{"formula": "BaTa2O6", "sg": "Pbam", "xc": "HSEsol", "formation enthalpy [eV per atom]": -3.19}
{"formula": "NaSn3Te4", "sg": "Cmmm", "xc": "the RPA on formation and cohesion (on r²SCAN's orbitals)", "cohesive energy in the random-phase approximation [eV per atom]": 2.90}